Simulation summary

| Formula | Space group | System | Theory | Remark | Result |
|---|---|---|---|---|---|
| HfO2 in the polar orthorhombic Pca2_1 structure with Y replacing 12.5% and Si replacing 6.25% of the cations, charge-balanced by vacancies on 3.12% of the O sites | - | zero external stress, random alloy modelled by one Hf26Y4Si2O62 SQS | r2SCAN+rVV10 | the polar phase is strongly distorted | unit-cell volume per cation site 33.87 Å3; mean polar off-site displacement of the anion sublattice from fluorite 0.208 Å |
| HfSi2 | Cmcm | 0.2 at.% excess Hf | RPBE + dilute-defect thermodynamics | the same calculation in r2SCAN missed its lab check on diffusion in compounds; a lower path may exist | effective activation energy for diffusion via Hf vacancies along the b axis at 300 °C (formation + migration) 7.58 eV; effective Arrhenius activation energy at 300 °C for interstitial diffusion of Hf along [010], defect formation included 8.57 eV |
| gaseous MoF5(NHMe) | - | name: pentafluoro(methylamido)molybdenum | ωB97X-D3(BJ) | - | net Hirshfeld charge on the Mo atom 1.06 e; least positive Hirshfeld charge at a single F center -0.24 e; maximum Hirshfeld atomic charge q_max(F) -0.19 e; Hirshfeld charge on the methylamido ligand 0.06 e |
| α-SnO | P4/nmm | interstitial B | r2SCAN+rVV10 | - | minimum B–O interatomic distance in charge state +1 1.37 Å |
| Ru(0001) with a quarter monolayer of atomic oxygen adsorbed at hcp hollows in a (2×2) arrangement | - | surface Ru atom (bonded to 9 Ru, and to 2 C of the adsorbate; 1.1 Å below the adsorbate-free surface's top heavy atom; one of 2 alike) beside intact adsorbed benzaldehyde, adsorbed at a surface density of 0.99 × 10¹⁴ per cm² | PBEsol ΔSCF on r2SCAN+rVV10 geometries | its lab check passed, but had no case like this; a bond of the surface opens | Ru 3d5/2 core-electron binding energy (CEBE) from E_F on a scale anchored to one measured line 279.62 eV; Ru 3d5/2 core-level shift with respect to the substrate line -0.37 eV |
| Al(CH3)3 on mono-Cl-terminated Ge(100)-2×1 (one Cl per dimer atom) | - | undissociated, 0.78 molecules/nm² | HSE06-D3//r2SCAN+rVV10 | not checked against measurements; at best metastable, as a reacted form is lower in r2SCAN+rVV10 | adsorption energy referenced to half a gas-phase Al2Me6 dimer 0.08 eV |
| SiCl2 adsorbed on Mo/Si-terminated tetragonal MoSi2(110) | - | - | detailed balance with unit sticking on RPBE//rev-vdW-DF2 | the same calculation in rev-vdW-DF2 missed its lab check on binding energies | log10(k_des/s⁻¹) at 200 °C -0.5; log10(k_des/s⁻¹) at 300 °C 2.5; log10(k_des/s⁻¹) at 400 °C 4.5 |
| electron-impact dissociative attachment of C2F3I gas forming CFICF and F⁻ | - | parent molecule: trifluoroiodoethylene | B2GP-PLYP-D3(BJ)//ωB97X-D3(BJ) | not checked against measurements | thermochemical threshold at 0 K 1.97 eV |
| gas-phase dissociative ionization e⁻ + InH(OiPr) → InH + OiPr⁺ (rearranged) + 2 e⁻ | - | - | r2SCAN-D4//ωB97X-D3(BJ) | not checked against measurements | thermochemical threshold at 0 K 7.67 eV |
| O on an outer site of N in free-standing monolayer WSi2N4 | - | - | rev-vdW-DF2 | one charge is never the lowest in HSE06 (negative U); such values missed their lab check | (+1/0) CTL above the VBM 1.64 eV; donor ionization energy (+1/0) 0.44 eV; ε(+1/0) − E_vac -3.71 eV; acceptor ionization energy (0/-1) 1.34 eV; (0/-1) CTL below the CBM 0.73 eV; ε(0/-1) − E_vac -4.00 eV |
| gas-phase electron-impact dissociative ionization WCl5(OH) + e⁻ → OH⁺ + WCl5 + 2e⁻ | - | - | ωB97M-V//ωB97X-D3(BJ) | not checked against measurements | thermochemical threshold at 0 K 15.67 eV |
| gaseous Sc(NH2)⁺ | - | doublet, cation of: amidoscandium | ωB97X-D3(BJ) | - | Sc–N distance 1.922 Å |
| bare Mo(110) versus amorphous Si3N4 with 4.3 NH2 and 4.3 NH per nm² | - | initial uptake of tetrakis(dimethylamido)molybdenum after the inhibitor bis(dimethylamino)dimethylsilane (100 Pa; a layer with a one-molecule gap in each cell wherever it stays), precursor at 10 Pa | transition-state theory on optB88-vdW//r2SCAN+rVV10 (no better than guessing on published processes) | r2SCAN+rVV10 missed its lab check on sticking probabilities; first steps on ideal surfaces, not a film's selectivity; one patch of a glass that a learned potential made; the limits are for a further step that takes 1 s or no time; the reference surface relaxed to a lower form; the slab has a lower form; this approach missed its lab check on selectivity; uptake on Mo(110) is rough | minimum log10 ratio of the uptake rate on Mo(110) to that on Si3N4 at 250 °C 1.6; minimum log10 ratio of the uptake rate on Mo(110) to that on Si3N4 at 350 °C -1.0; upper bound of log_10(r_Mo(110)/r_Si3N4), r = uptake rate, at 250 °C 4.2; upper bound of log_10(r_Mo(110)/r_Si3N4), r = uptake rate, at 350 °C 4.6 |
| Si2N2O | Cmc21 | O on N's site next to a vacancy of Si, charge -1, atom: Si with 2 O at 1.62 Å and 2 N at 1.71 to 1.73 Å, 1.6 Å from the defect | r2SCAN ΔSCF | such values missed their lab check; the frozen core may make Si's shifts 10 to 20% too large | Si 2p core-level shift relative to the perfect crystal -0.20 eV; Si 2p initial-state CLS vs. defect-free bulk -0.35 eV; screening contribution to the Si 2p binding-energy shift with respect to the pristine crystal 0.15 eV |
| anatase TiO2 with 2 Ga for Ti and 1 O vacancy in 16 formula units | - | lowest arrangement found, stress-free, space group P2/m, the ideal anatase cell's axes a ≤ b, single domain at 0 K and fixed strain | DFT (PBEsol) | the same calculation in r2SCAN+rVV10 missed its lab check | directionally averaged static relative permittivity ε_r 40.3; static dielectric constant along a 41.1; ε_b(0) 55.9; static dielectric tensor component ε_cc 23.7 |
| gas-phase dissociative ionization e⁻ + GeMe2(CF3) → GeMe(CF3)⁺ + CH3 + 2 e⁻ | - | - | ωB97M-V//ωB97X-D3(BJ) | not checked against measurements | thermochemical threshold at 0 K 10.87 eV |